Calculated properties

| Crystal | Symmetry | System | Theory | Remark | Result |
|---|---|---|---|---|---|
| the gas-phase dissociation SiHFBrI⁺ → SiFBrI + H⁺ | - | - | ωB97M-V//ωB97X-D3(BJ) | not checked against measurements | dissociation energy at 0 K 7.40 eV |
| initially clean β-Si3N4(10-10) with 4.5 N/nm² replaced by Cl (3 Cl per N) | - | removal of one surface atom as SiCl4(g), 1.32 nm^2 surface supercell | RPBE//r2SCAN+rVV10 | not checked against measurements; a rebuilt layer, which a real surface needn't reach; an upper bound | removal energy (at the easiest site found, with any ligands taken from the surface) 2.97 eV |
| gas-phase dissociative electron attachment e⁻ + Cu(acac)(N2) → Cu(N2) + acac⁻ | - | acac: acetylacetonato | ωB97M-V//ωB97X-D3(BJ) | not checked against measurements; a ligand is only loosely held, with no true bond | thermochemical threshold energy at 0 K 1.34 eV |
| a-InGaZnO4 obtained at a quenching rate of 270 K ps⁻¹ | - | O atom (of a hydroxyl; neighbours Zn at 2.05 Å (which has 4 O), Ga at 2.06 Å (5 O), In at 2.59 Å (6 O); H at 0.976 Å; 0.98 Å from the defect) at interstitial H (charge +1; as a hydroxyl; nearest metals Ga at 2.4 Å, Zn at 2.5 Å, Zn at 2.6 Å, In at 2.9 Å and Zn at 2.9 Å) | HSE06 on r2SCAN geometries | such values missed their lab check; a learned potential made the glass; includes a lasting rearrangement of the glass | quadrupole coupling C_Q of ¹⁷O -5.18 MHz; field-gradient asymmetry η 0.70 |
| Ba-doped polar orthorhombic HfO2 (Pca2₁) with Ba on 3.12% of cation sites and charge-compensating vacancies on 1.56% of O sites | - | film orientation (001), -1% biaxial strain, single quasi-random Hf31BaO63 supercell, lowest unconstrained path located for switching 32 formula units | LDA | not checked against measurements; the path passes a structure below both polar states | switching barrier 33.8 meV per formula unit |
| a-SiCN:H with 21 at.% H (modeled as Si46N32C26H28) | - | one Kr atom | r2SCAN on r2SCAN+rVV10 geometries | not checked against measurements; the glass is a bond-switching model | barrier to permeation (highest point of the easiest path through the glass, relative to the free gas, median over 5 cells) 3.79 eV |
| the reaction Mo((CH3)3CN)2(N(CH3)2)2(NH)* + H* → Mo((CH3)3CN)2(N(CH3)2)(NH)* + HN(CH3)2* on Mo/N-terminated β-Mo2N(001) | - | - | RPBE//rev-vdW-DF2 | - | activation barrier from the separately adsorbed reactants 1.52 eV |
| Cu at the (21-31) twin interface of hcp Ru | - | areal solute density 1/0.93 nm⁻² | r2SCAN | not checked against measurements; the host has moments that may be an artifact | free-surface segregation energy from a substitutional site in bulk Ru (negative if bound) (solute at its most stable site on either fracture surface) -1.49 eV |
| GaMe2Cl adsorbed on bare Cu(111) | - | coverage 1.14 per nm², reacted: split into GaC2H6 (on Cu) and Cl (on Cu), 1 Ga-Cl bond opened | rev-vdW-DF2 | the same calculation in r2SCAN+rVV10 missed its lab check; counts from the monomer, though the vapour can be largely dimers | reactive adsorption energy from the gas (negative if exothermic) -1.18 eV |
| LiTaO3 | R3c | LiNbO3-type structure, in tension along [10-11], other stresses relaxed | HSE06 on r2SCAN geometries | the same calculation in r2SCAN missed its lab check; the functionals may not fail in the same way; in r2SCAN an instability sets in before the peak | ideal tensile strength (estimated at r2SCAN's peak strain) 14.8 GPa |
| gas-phase reaction VCl4 + H2O → VCl3(OH) + HCl | - | - | transition-state theory on CCSD(T)//PBE0-D3(BJ) | not checked against measurements; the barrier from the reactants' complex may be much higher | log10 of the rate per molecule in s⁻¹ under 100 Pa of the co-reactant (200 °C) -1.9; log10 of the rate per molecule in s⁻¹ under 100 Pa of the co-reactant (300 °C) -1.0; log10 of the rate per molecule in s⁻¹ under 100 Pa of the co-reactant (400 °C) -0.4 |
| the aqueous cleavage of the Si-Si bond of Si(OH)3-SiH3 (a cluster model of silicon) by F⁻ | - | 3 further explicit waters, etchant at 1 mol/L, associative path | r2SCAN-D4/SMD//B3LYP-D4 | this method missed its lab check | Gibbs energy of the product complex relative to the separated reactants (25 °C) -87.1 kJ/mol |
| dimerized Si(100)-(2×1) surface saturated with one H atom per dimer atom | - | reaction Si-H* + Hf(NEtMe)4 → Si-NEtMe* + HfH(NEtMe)3 (Hf(NEtMe)4 = tetrakis(ethylmethylamido)hafnium), cell footprint 1.18 nm², gas pressure set to 10 Pa | transition-state theory on ωB97M-V//r2SCAN+rVV10 | r2SCAN+rVV10 missed its lab check on sticking probabilities; a higher saddle may lie on the way; an unconfirmed saddle; crowded by its periodic images; from a constrained structure, not a true saddle; with estimated vibrations | log10 of the net rate per site in s⁻¹, ignoring competing reactions (150 °C) -6.6; log10 of the net rate per site in s⁻¹, ignoring competing reactions (250 °C) -6.3; log10 of the net rate per site in s⁻¹, ignoring competing reactions (350 °C) -6.0; log10 of the net rate per site in s⁻¹, ignoring competing reactions (450 °C) -5.8 |
| gaseous BrNO⁻ | - | doublet, in loosely held pieces, anion of: nitrosyl bromide | ωB97X-D3(BJ) | - | N-O distance 1.149 Å; N-Br distance 3.071 Å; Br-N-O angle 106 degrees |
| SiHF* dissociation to SiF* + H* at the (111) surface of rhodium | - | - | harmonic transition-state theory on rev-vdW-DF2 | this method missed its lab check on barriers; the saddle is mainly another motion than the bond's breaking | log10 of the forward rate constant in s⁻¹ (200 °C) 12.3; log10 of the forward rate constant in s⁻¹ (300 °C) 12.3; log10 of the forward rate constant in s⁻¹ (400 °C) 12.3; log10 of the backward rate constant in s⁻¹ (300 °C, per site at unit coverages) 4.3 |
| Si-terminated fluorite NiSi2(111) under a thin melt-quenched Si3N4 layer | - | layer of 51 atoms per nm², mean of 2 samples, cut with its top layer 0.78 Å above the next (Ni) layer, 151 Å² surface cell | r2SCAN | a learned potential made the layer | mean Ni-N bond length between added atoms and the substrate 2.05 Å; mean Ni-Si bond length between added atoms and the substrate 2.52 Å; mean Si-N bond length between added atoms and the substrate 1.79 Å; mean Si-Si bond length between added atoms and the substrate 2.45 Å |
| chlorine interstitial (Cl_i) in amorphous Ga-Zn oxide with Ga:Zn = 5:1 | - | charge -1, as a chloride ion, with Cl bonded to Ga at 2.28 Å, Ga at 2.60 Å | r2SCAN | a learned potential made the glass | highest harmonic wavenumber of the defect's atoms, with the host held 270 cm-1; Bader charge of that Cl -0.65 e |
| the aqueous cleavage of the Si-C bond of Si(OSiH3)3-CH3 (a cluster model of a low-k organosilicate) by OH⁻ with N(CH3)4⁺ | - | 3 further explicit waters, etchant at 1 mol/L, its parts already together, associative path | r2SCAN-D4/SMD//B3LYP-D4 | this method missed its lab check | Gibbs energy of the reactant complex relative to the separated reactants (25 °C) 32.5 kJ/mol; Gibbs energy of the first transition state relative to the separated reactants (Si-O forms, 25 °C) 54.9 kJ/mol; Gibbs energy of the intermediate relative to the separated reactants (adduct, 25 °C) 20.6 kJ/mol; Gibbs energy of the second transition state relative to the separated reactants (Si-C breaks and H transfer, 25 °C) 128.2 kJ/mol; Gibbs energy of the product complex relative to the separated reactants (25 °C) -110.2 kJ/mol |
| rutile SnO2 | P42/mnm | Ni on Sn's site, neutral, 1e20 defects/cm³, 300 K, relaxation-time approximation | PBEsol (partly with r2SCAN force constants) + T-matrix and Boltzmann transport | the same calculation in r2SCAN missed its lab check | phonon frequency (below which 50% of the heat is carried) 2.6 THz; phonon mean free path (below which 50% of the heat is carried) 69 nm |
| cubic diamond (carbon) | - | nitrogen on a lattice site, charge state -1, free-carrier scattering neglected, defect concentration 1 × 10²⁰ cm⁻³, T = 300 K, RTA | r2SCAN + T-matrix and Boltzmann transport | this method missed its lab check on dopants that give free carriers | phonon frequency (below which 50% of the heat is carried) 7.3 THz; phonon mean free path (below which 50% of the heat is carried) 1000 nm |
| free pair of neutral oxygen and cadmium atoms | - | different orbitals for different spins, lowest state found | scalar-relativistic r2SCAN | - | expectation value of S² (1.1 Å apart) 0.00; expectation value of S² (1.2 Å apart) 0.00; expectation value of S² (1.3 Å apart) 0.00; expectation value of S² (1.4 Å apart) 0.00; expectation value of S² (1.5 Å apart) 0.00; expectation value of S² (1.6 Å apart) 0.00 |
| 2H-aluminum nitride | - | antisite nitrogen on the aluminum sublattice, overall spin moment 1 μB when the defect charge is +3, 0 μB when it is +2, metastable arrangement when it is +2 | r2SCAN | one charge would lose its carrier to a band; one vibration describes it poorly; such barriers missed their lab check, and real ones can be far lower | classical capture barrier from the configuration-coordinate curves (hole capture at charge +2) 0.64 eV |
| the reaction CoI2* → CoI* + I* on Co(0001) | - | - | harmonic transition-state theory on RPBE//rev-vdW-DF2 | no saddle was found on the path | log10 of the forward rate constant in s⁻¹ (200 °C) 11.2; log10 of the forward rate constant in s⁻¹ (300 °C) 11.6; log10 of the forward rate constant in s⁻¹ (400 °C) 11.9; log10 of the backward rate constant in s⁻¹ (300 °C, per site at unit coverages) 11.8 |
| Ca-doped polar orthorhombic ZrO2 (Pca2₁) with Ca on 9.38% of cation sites and charge-compensating vacancies on 4.69% of O sites | - | σ = 0, Zr29Ca3O61 SQS (one configuration), monodomain, direction 1 = longest axis, direction 3 = +P defined from the fluorite structure | HSE06 | not checked against measurements; the polar phase is strongly distorted; uncertain, as one strain is very soft; functionals disagree widely | piezoelectric constant d33 14.5 pm/V |